Simulation summary

Fe5 P3 Th1 (#62) | r²SCAN | electric field gradient Vzz at Th -8.29 ×10²¹ V/m² | EFG asymmetry parameter η at the Th site 0.15 | absolute value of eQV_zz/h at the thorium nucleus 623 MHz | position of the highest-frequency peak in the thorium NQR spectrum 186 MHz
Ba2CaMg3F12 (R-3m) | r²SCAN | E_form -3.9 eV/atom